crystal  system  method  remark  result
pristine W(110)  reaction MoCl5 → MoCl4* + Cl* at a full inhibitor layer of phenol (bound by phenol → C6H5O* + ½ H2; 2.7 per nm²), less one molecule per cell,, 1.48 nm² periodic slab model  rev-vdW-DF2//r2SCAN+rVV10  not checked against measurements  transition-state level, with the zero of energy at the separated reactants -3.99 eV; barrier height measured from the adsorbed state 0.13 eV; ΔE<sub>TS</sub> = E<sub>TS</sub>(with inhibitor) − E<sub>TS</sub>(without inhibitor), best site on each surface 2.14 eV; reaction energy to the adsorbed products, relative to the separated reactants -4.79 eV
bare Cu(100)  reaction Ru(EtCp)2 → C14H17Ru* + H* (by C-H scission; Ru(EtCp)2 = bis(ethylcyclopentadienyl)ruthenium) at a full inhibitor layer of (dimethylamino)trimethylsilane (bound by SiMe3(NMe2) → SiC5H14N* + ½ H2; 2.0 per nm²), less one molecule per cell,, 1.01 nm² cell, gas at 10 Pa  transition-state theory on rev-vdW-DF2//r2SCAN+rVV10  not checked against measurements; with estimated vibrations  log10 k<sub>r</sub> (reverse reaction, k<sub>r</sub> in s⁻¹) at 250 °C 6.7; decadic logarithm of the reaction probability per incident molecule at 250 °C -7.2
TiC(100) (clean surface)  reaction C4H9S* → C4H8 + SH* at a full inhibitor layer of butanethiol (bound by BuSH → C4H9S* + H*; 2.5 per nm²), 1.21 nm² periodic slab model  transition-state theory on rev-vdW-DF2//r2SCAN+rVV10  r2SCAN+rVV10 missed its lab check on layers' densities and losses  Arrhenius activation energy E<sub>a</sub>,f of the forward step, T = 250 °C 1.20 eV; log10 of the forward reaction rate constant in s⁻¹, T = 250 °C 3.0
a-HfO<sub>2</sub> with a surface OH coverage of 6.7 per nm²  reaction O-[C3H9Si]* + ZnEt2 → O-ZnEt* + [C3H9Si]Et (ZnEt2 = diethylzinc) at a full inhibitor layer of (dimethylamino)trimethylsilane (bound by SiMe3(NMe2) + H* → SiC3H9* + C2H7N; 2.5 per nm²), 1.19 nm² slab cell, gas phase at 10 Pa  transition-state theory on optB88-vdW//r2SCAN+rVV10  not checked against measurements; one patch of a glass that a learned potential made; with estimated vibrations  log10 of the forward rate constant from the adsorbed state (s⁻¹) at 250 °C -10.7